Calculated properties

With HSE06 hybrid DFT, we obtain for the N_O–Ta_Hf pair in HfO4Zr (Pc, #7) (polar orthorhombic phase, Hf and Zr in alternate (001) planes, charge +1, spin 1/2, on the O site with 2 Hf and 1 Zr at a mean 2.11 Å, about C1 symmetry, nucleus: Ta with 1 N at 2.00 Å and 6 O at 2.01 to 2.17 Å, part of the defect, 2.0 Å from the atom with the most spin) (remark: this charge is never the stable one) a Voronoi atomic spin population ρ of -0.012 electrons, a s contribution to the site's PAW-sphere spin magnetisation of -0.021 electrons, a d-projected spin magnetization within the atom's PAW sphere of -0.015 electrons and an atomic f spin population ρf (PAW sphere) of 0.005 electrons.

With r2SCAN+rVV10, we obtain for HBr/m-WO3(001) at a coverage of 2.8 HBr per nm², starting from the clean surface (1.08 nm² cell) a mean Bader charge before modification of surface W bonded to 1 Br of the added atoms of 3.12 e, a post-modification mean Bader charge of surface W bound to 1 added Br of 3.05 e, a mean W–O back-bond length before modification, for back bonds that stay intact, surface W bonded to 1 of the added Br of 1.903 Å and a mean bond distance from surface W carrying 1 added Br to its back-bonded O neighbors, intact bonds, after modification of 1.900 Å.

Calculations on an O atom (bonded to 1 In, 1 Ga and 2 Zn at 1.86 to 2.21 Å) in amorphous In-Ga-Zn-O (In:Ga:Zn = 1:3:6) (defect-free, quenched sample 6) with LAK on r2SCAN geometries (remark: such values missed their lab check; a learned potential made the glass) yield a ¹⁷O quadrupole coupling C_Q (eQV_zz/h) of 1.44 MHz.

Calculations on the reaction Ta(N(CH3)2)5(NH3)* → Ta(N(CH3)2)5* + NH3* on N-terminated ε-TaN(10-11) with harmonic transition-state theory on rev-vdW-DF2 (remark: this method missed its lab check on barriers) yield a 200 °C forward rate constant, log10(k/s⁻¹) of 8.6, a 300 °C forward rate constant, log10(k/s⁻¹) of 9.0 and a 400 °C forward rate constant, log10(k/s⁻¹) of 9.2.

Calculations on a surface Hf atom (bonded to 6 O, and to Br of the adsorbate; 1.5 Å below the adsorbate-free surface's top heavy atom; one of 2 alike) beside intact adsorbed SiBr4 on monoclinic HfO2(-111) hydroxylated to 2.3 bridged and 2.3 terminal OH groups/nm² (coverage 0.76 per nm²) with HSE06 ΔSCF on r2SCAN+rVV10 geometries (remark: its lab check passed, but had no case like this; partly dissociated, with a bond stretched by over 18%; its calibration, in a metal, may not carry over; at best metastable, as a reacted form is lower; less sure for a transition metal in a compound) yield an EB(Hf 4f7/2) (adsorbate-free surface E_vac = 0, calibrated to one experimental line) of 21.62 eV.

Calculations on Hf(CH3O)(CH3)* → Hf(CH3)* + CH3O* on Hf/N-terminated HfN(100) with RPBE//rev-vdW-DF2 yield a transition-state energy relative to the adsorbed reactant of 1.66 eV.

Calculations on the etch step (*N)(*O)2Si(NH2) + HF(g) + NH3(g) → (*N)(*O)2SiF + NH3(g) + NH3(g) (HF replacing NH2, with NH3 as the proton's relay) on amorphous Si2N2O with surface concentrations [NH2] = 1.7 nm⁻², [OH] = 3.4 nm⁻² and [NH] = 3.4 nm⁻² (at the Si that starts bonded to O at 1.63, O at 1.64, N at 1.71 and N at 1.72 Å, whose 1.71 Å bond breaks, 1.18 nm² cell) with r2SCAN+rVV10 (remark: this method missed its lab check on barriers; a higher saddle may lie on the way; its edge-sharing tetrahedra may be unusually reactive; one patch of a glass that a learned potential made; one site of one small amorphous model; the saddle covers only a later part of the step; the saddle covers only part of the step; the saddle may be that of another motion; the surface is metastable, as it has a lower form) yield an activation energy of the reverse reaction starting from the adsorbed products of 0.92 eV.

With rev-vdW-DF2, we obtain for the band of the antisymmetric N-H stretch of NH2 bonded to Si (one mode per cell) at the reacting site before the step N-HfCl3* + N2H4 → N-HfCl2(NHNH2)* + HCl (earlier: HfCl4 binds at N-H and loses Cl as HCl) on (0001) face of beta-Si3N4 carrying 6.0 NH2 sites and 6.0 NH sites per nm² (1.5 nm² cell) a mean bond length ⟨r⟩ of the stretching bonds of 1.018 Å.

Calculations on vacant O site in amorphous In–Zn oxide (In:Zn = 1:2) (Fermi level at the conduction band minimum, against ½O2) with r2SCAN meta-GGA (remark: a learned potential made the glass; not checked against measurements) yield a standard deviation over samples of the formation energy at the most stable site, charge +2 of 0.21 eV.

With RPBE on r2SCAN geometries, we obtain for Re_i in orthorhombic SiTi (Pnma, #62) (remark: not checked against measurements; it pushes an atom of Si off its site) a dissolution energy of Re, referenced to bulk Re of 4.75 eV.

With HSE06 hybrid DFT, we obtain for Hf_Mg in MgO (net spin 0 μB at charge +2 and 1 μB at charge +1) (remark: from an extrapolated curve; such values missed their lab check) a Franck–Condon energy EFC in final charge state +1, from the ground-state geometry of initial charge state +2 of 1.29 eV and a dimensionless Huang–Rhys coupling constant S for the defect relaxing in charge state +1 from its charge +2 geometry of 16.

With PBEsol ΔSCF on r2SCAN geometries, we obtain for an O atom (bonded to 2 W at 2.19 to 2.20 Å and 2 Hf at 2.23 to 2.25 Å; 2.6 Å from the defect's centre; 1.6 Å into the orthorhombic Hf0.5Zr0.5O2 from the electrode's outer plane that the polarization points away from) at an O vacancy (1.4 Å outside the electrode's outer plane that the polarization points away from) in a stack of orthorhombic Hf0.5Zr0.5O2 between W(001) electrodes with 6.0 more O per nm² (remark: atoms' shifts narrowly missed their lab check; one small model of the interface; the stack has a lower, rebuilt form; atoms move off their sites; the defect has rebonded away from its first site; the shift's zero is unsure by a few tenths of an eV) an O 1s BE shift with respect to the mean pristine orthorhombic Hf0.5Zr0.5O2 line between 3 and 5.5 Å from the metal of -0.17 eV, an initial-state part of the O 1s shift (relative to the mean line 3 to 5.5 Å from the metal in the orthorhombic Hf0.5Zr0.5O2 without the defect) of 0.51 eV and a final-state (screening) part of the O 1s shift (relative to the mean line 3 to 5.5 Å from the metal in the orthorhombic Hf0.5Zr0.5O2 without the defect) of -0.68 eV.

With r2SCAN meta-GGA, we obtain for Si on P's site at the perfect screw dislocation in GaP (F-43m) (Burgers vector 1/2⟨110⟩, line along ⟨110⟩, core structure: glide set, reconstructed with a double period, one defect per 15.4 Å of line) (remark: not checked against measurements) a core-site defect level (+1/-1) above bulk Ev of 0.43 eV and a Fermi level above the bulk VBM at which the defect in the bulk changes between charge states 0 and -1 of 0.08 eV.

Calculations on a single Co adatom at a B step (with a triangular microfacet) of Ir(111) with DFT (PBEsol) yield a total-energy difference, adatom at the base of the step minus adatom on the terrace of -0.766 eV.

Calculations on MoF6 adsorbed on GaN(0001), with OH on three in four of the top Ga atoms and H2O on the rest (coverage 0.95 per nm², intact) with r2SCAN+rVV10 (remark: partly dissociated, with a bond stretched by over 18%; the slab has an unscreened polarization field; the surface is metastable, as it has a lower form; at best metastable, as a reacted form is lower in r2SCAN+rVV10; a bond of the surface opens) yield a d_min(Mo_ads-O_surf) of 1.77 Å, a shortest O-H···F hydrogen bond length, from surface H to acceptor F of 1.62 Å and a largest change in Mo-F bond length on adsorption of 0.443 Å.

Calculations on the reaction Rh(EtCp)(chd)* → Rh(chd)* + (EtCp)* on Rh(111) precovered with 7.6 CO per nm² (1.57 nm² cell, chd: 1,3-cyclohexadiene) with r2SCAN+rVV10//rev-vdW-DF2 (remark: the same calculation in rev-vdW-DF2 missed its lab check on clean surfaces' barriers; a lower path may have been missed; any barrier to entering the layer is left out; DFT didn't follow the whole path; the slab's lower magnetic state isn't used) yield a transition-state energy relative to the gas-phase reactant of -2.41 eV.

With r2SCAN on HSE06 geometries, we obtain for Ir_Ga in AsGa (charge 0, spin 1, about Cs symmetry, nucleus: Ga with 4 As at 2.45 to 2.47 Å, 4.04 Å from the atom with the most spin, mean of 3 alike) (remark: the ground state is unsure) a Voronoi atomic spin population ρ of 0.032 electrons.

With r2SCAN+rVV10 on rescaled r2SCAN geometries, we obtain for Ar_i diffusion in hexagonal CW (P-6m2, #187) (at rest Ar takes a site of C and pushes that atom out) (remark: not checked against measurements; the small cell strains the interstitial, raising its energy; the small cell strains the saddle, raising its energy) a migration barrier for 3D diffusion without ZPE correction of 2.98 eV and an activation energy for three-dimensional migration including r2SCAN zero-point energy of 2.97 eV.

With r2SCAN+rVV10//rev-vdW-DF2, we obtain for the reaction Ti(NH3)CpCl* → TiCpCl* + NH3* on N/Ti-terminated TiN(100) (remark: this method puts whole depositions too far uphill) a ΔrE for separately adsorbed species of -0.17 eV.

With r2SCAN+rVV10//rev-vdW-DF2, we obtain for Al(C2H5)3 on Al/Ni-terminated NiAl(110) with 2.4 dmap nm⁻² preadsorbed (1.64 nm² cell, dmap: 1-dimethylamino-2-propoxide) (remark: the same calculation in rev-vdW-DF2 missed its lab check on clean surfaces; it may split as it lands; the layer has a lower arrangement that the search missed; the clean surface's cell may differ in width; it binds differently on the clean surface) a ΔΔE_ads vs. clean surface (positive = weaker binding) of 0.82 eV.

Calculations on the Sn_Ge–V_Si pair in zincblende GeSi (an ordered alloy, in its lowest form at each charge) with HSE06 hybrid DFT (remark: not checked against measurements) yield a lowest principal elastic dipole moment at charge -2 and EF = Ev (positive sign: defect expands the lattice) of -21.9 eV, a median eigenvalue of Pij for q = -2 and EF = Ev (positive = lattice expansion) of 0.9 eV and a P1 in the -2 charge state for EF = Ev (elastic dipole principal values ordered P1 ≥ P2 ≥ P3, positive for dilatation of the crystal) of 0.9 eV.

With ωB97M-V/C-PCM//B3LYP-D4, we obtain for the aqueous cleavage of the Ge-Si bond of Ge(OH)-Si at a corner of a ten-atom cage cut from silicon and capped with H, as on a (111) face, with Si elsewhere (a cluster model of SiGe) by OH⁻ (3 further explicit waters, etchant at 1 mol/L, associative path) (remark: this method missed its lab check; no saddle was found, so a constrained structure stands in for it) a Gibbs energy at 25 °C of the second transition state, where the germanium–silicon bond breaks, referenced to infinitely separated reactants of 67.3 kJ/mol.

Calculations on an O atom (bonded to 2 Ga and 1 Zn; 2.73 Å from the defect) at an O vacancy with one H 2.4 Å away (charge -1; as H on metal; the missing O was bonded to 1 Ga and 3 Zn; the metals nearest to the vacant site are Zn at 1.6 Å, Ga at 1.8 Å, Zn at 2.0 Å, Zn at 2.5 Å and Zn at 3.5 Å) in amorphous gallium zinc oxide with an atomic Ga:Zn ratio of 1:2 with r2SCAN meta-GGA (remark: such values missed their lab check; a learned potential made the glass; metals trap two of the electrons, and in HSE06 such forms are almost never as stable as charge +1) yield a ¹⁷O quadrupole coupling C_Q (eQV_zz/h) of 5.29 MHz and an electric field gradient asymmetry parameter of 0.64.

Calculations on H diffusion along the Σ3 (112)[1-10] symmetric tilt grain boundary in fcc Al with RPBE (remark: the same calculation in r2SCAN missed its lab check) yield a diffusion activation energy along [1-10], including any defect formation of 0.09 eV, a diffusion activation energy along [11-1], including any defect formation of 0.26 eV, a change in diffusion activation energy from bulk to boundary (direction of lowest activation energy) of -0.09 eV and an activation enthalpy of s·δ·Dgb relative to volume diffusion, lowest-energy direction of -0.34 eV.

With r2SCAN+rVV10, we obtain for a free-standing (-201) film of 6 cation layers cut from β (C2/m) Ga2O3 (indexed on a 12.2 × 3.0 × 5.8 Å cell, 2×1 cell, with 2 × (O added as a peroxide) on each face per 45 Å² cell) (remark: not checked against measurements) a mean bond distance from surface O to its 3 nearest-neighbor cations of 1.90 Å, an average q_Bader of surface O bound to 3 cations of -1.27 e, a mean bond length of peroxide O bound to 1 cation (at the surface) of 1.81 Å, a mean Bader charge of peroxide O bound to 1 cation (at the surface) of -0.61 e, an average bond length of surface peroxide O bonded to 2 cations of 1.95 Å and an average Bader charge of peroxo O coordinated by 2 cations at the surface of -0.69 e.

With HSE06 hybrid DFT, we obtain for an O atom (bonded to 4 Zr at 2.11 to 2.50 Å; 2.1 Å from the defect's centre; 4.4 Å into the amorphous ZrO2 from the interface) at an O vacancy (charge +2; 5.5 Å into the amorphous ZrO2 from the interface) in a stack of a-ZrO2/a-Al2O3 stack (remark: one small model of the interface; includes a wider rearrangement of the stack) an IAO-derived net atomic charge q(O) in the ground state of -0.84 e.

With DFT-LDA, we obtain for rutile-type TiO2 with 4 substitutional V and 1 vacancy, both on the Ti sublattice, per 16 formula units (lowest arrangement found, stress-free, space group C2, the ideal rutile cell's axes a ≤ b, single domain at 0 K and fixed strain) (remark: the same calculation in r2SCAN+rVV10 missed its lab check; a very soft mode makes the permittivity uncertain along one axis; functionals disagree on how polar it is; the cell is polar, so this may be a frozen ferroelectric's response; undoped rutile TiO2 comes out much too soft) a static relative permittivity εr (lowest principal value) of 136, an intermediate principal value of the static permittivity tensor of 181 and a largest principal static dielectric constant of 560.

Calculations on outward diffusion of H at the Si/Ti-terminated C54-TiSi2(131) surface (axes a < b < c, 1.4 H atoms/nm², from its most stable site up to 2.15 Å deep to that on the surface, no tunneling) with BEEF-vdW + harmonic transition-state theory on rescaled rev-vdW-DF2 geometries and vibrations (remark: not checked against measurements) yield a log₁₀ rate constant (s⁻¹) at 200 °C of 11.6, a log₁₀ rate constant (s⁻¹) at 300 °C of 11.9 and a log₁₀ rate constant (s⁻¹) at 400 °C of 12.1.

With r2SCAN with semicore states, we obtain for a Ga atom (bonded to 4 O at 1.81 to 1.92 Å) in amorphous In-Ga-Zn-O (In:Ga:Zn = 1:2:1) (defect-free, quenched sample 7) (remark: such values missed their lab check; a learned potential made the glass; the sign means little, as η is near 1) a ⁷¹Ga quadrupole coupling constant (C_Q) of -18.7 MHz.

With DD-PBE0 on HSE06 geometries, we obtain for Si on In's site next to a vacancy of P in zinc-blende InP (F-43m) (charge +1, spin 1/2, about Cs symmetry, nucleus: In with 3 P at 2.59 to 2.67 Å and 1 In at 3.22 Å, 4.13 Å from the atom with the most spin, mean of 2 alike) (remark: the isotropic part lacks core polarization) a Fermi contact hyperfine parameter a of ¹¹⁵In of 230 MHz and a ¹¹⁵In anisotropic HF coupling A_aniso (A∥ = A_iso + 2A_aniso) of 6.71 MHz.

Calculations on a bilayer of boron phosphide on WSSe (Se-W-S from the bottom) sliding from AbA Bc to AbA Ca stacking (sites lettered from the bottom, anions in capitals, strained to a common lattice) with DFT-LDA (remark: not checked against measurements; only one of the two stackings is stable, so it can't switch) yield an electrostatic potential step change (top − bottom, in vacuum) of -11.1 mV and a switchable 2D polarisation (half the magnitude of the change in vertical dipole per unit area) of 0.049 pC/m.

Calculations on O_i near a-Al2O3 on β-Ga2O3(-201) (3.1 Å into the amorphous Al2O3 from interface 1, bonded to 2 Al + 1 O at charge +2, bonded to 3 Al at charge -2) with HSE06 hybrid DFT (remark: one site in one model; shallow levels aren't counted; its depth differs with its charge) yield a stable charge with the Fermi level at the VBM of β-Ga2O3 of 2 e and a stable charge state q for EF at conduction-band minimum of β-Ga2O3 of -2 e.